Formula & Symmetry & Method & Calculated energy gap [eV] \\
\hline
Mn2Fe2PdNi3 & Pmmm & DFT (PBE) & 0.00 \\